DFT results

With r2SCAN+rVV10//rev-vdW-DF2, we obtain for CH₃CHCHC* → CH₂CHCHC* + H* on the Al-terminated θ-CuAl₂(001) surface (remark: the same calculation in rev-vdW-DF2 missed its lab check) an activation energy from the adsorbed reactant of 1.33 eV. With optB88-vdW//rev-vdW-DF2, we obtain for Si₃H₈* → SiH₃SiH₂* + SiH₃* over the Si-terminated (011) facet of IrSi (b < a < c) (remark: the same calculation in rev-vdW-DF2 missed its lab check; it probably has a faster way to split; only an estimate, as no saddle converged) an activation energy from the adsorbed reactant of 0.29 eV and a transition-state energy referenced to the vapor-phase reactant of -0.34 eV. Calculations on the decomposition of adsorbed SiCl₃I to adsorbed SiCl₂I and adsorbed Cl on the silicon-terminated (10-11) face of hexagonal MoSi₂ with r2SCAN+rVV10//rev-vdW-DF2 (remark: the same calculation in rev-vdW-DF2 missed its lab check; the surface itself rearranges) yield an activation energy from the adsorbed reactant of 0.98 eV and a transition-state energy referenced to the vapor-phase reactant of 0.43 eV. Calculations on the reaction Mo(PhEt)2* → Mo(cyclo[C(CHCH3)CHCHCHCHCH])(PhEt)* + H* on Mo(110) precovered with 9.1 NH per nm² (1.75 nm² cell, PhEt: ethylbenzene) with rev-vdW-DF2 (remark: this method missed its lab check on clean surfaces' barriers; the program warned about an electronic state; the layer rearranges into a higher form than its reference, and a lower one may exist) yield an activation energy from the adsorbed reactant of 0.49 eV. With optB88-vdW//rev-vdW-DF2, we obtain for CH₃CH₂CH₂* → CH₃CH₂CH* + H* on the Al-terminated Al₃Ta(110) surface (remark: the same calculation in rev-vdW-DF2 missed its lab check) an activation energy from the adsorbed reactant of 1.67 eV. Calculations on the elementary step Al(C₂H₅)₂* + * → Al(C₂H₅)* + C₂H₅* on Al-terminated RuAl(100) with rev-vdW-DF2 (remark: this method missed its lab check) yield an activation energy from the adsorbed reactant of 0.50 eV. Calculations on SiH₃N(CH₃)₂* → N(CH₃)₂* + SiH₃* over the Si-terminated (011) facet of PtSi (b < a < c) with r2SCAN+rVV10//rev-vdW-DF2 (remark: the same calculation in rev-vdW-DF2 missed its lab check) yield an activation energy from the adsorbed reactant of 0.49 eV and a transition-state energy referenced to the vapor-phase reactant of -1.14 eV. Calculations on scission of chemisorbed CH₂C(CH)C(CH₂)CH₂ into adsorbed CH₂C(CH₂)C(CH)CH and adsorbed H on CsCl-type RuSi(110) with Ru/Si termination with optB88-vdW//rev-vdW-DF2 (remark: the same calculation in rev-vdW-DF2 missed its lab check) yield an activation energy from the adsorbed reactant of 0.73 eV. With optB88-vdW//rev-vdW-DF2, we obtain for Ta(NH)F* decomposition to TaF* and NH* over the N-terminated (10-11) facet of epsilon-TaN (remark: the same calculation in rev-vdW-DF2 missed its lab check; the saddle has no imaginary mode on a rigid slab) an activation energy from the adsorbed reactant of 0.73 eV. With RPBE//rev-vdW-DF2, we obtain for the reaction MoO(NH2)Cl3* → MoO(HCl)(NH)Cl2* on Mo/N-terminated β-Mo2N(001) (remark: only an estimate, as no saddle converged) an activation energy from the adsorbed reactant of 1.45 eV. Calculations on the reaction TiCpCl2* → TiCpCl* + Cl* on Si-terminated C54-TiSi2(111) with r2SCAN+rVV10//rev-vdW-DF2 (remark: the same calculation in rev-vdW-DF2 missed its lab check) yield an activation energy from the adsorbed reactant of 0.28 eV. With optB88-vdW//rev-vdW-DF2, we obtain for the reaction H2* → 2 H* on Ru(0001) precovered with 1.9 PhEt per nm² (1.59 nm² cell, PhEt: ethylbenzene) (remark: the same calculation in rev-vdW-DF2 missed its lab check on clean surfaces' barriers; an adsorbed state may be short-lived) an activation energy from the adsorbed reactant of 0.09 eV.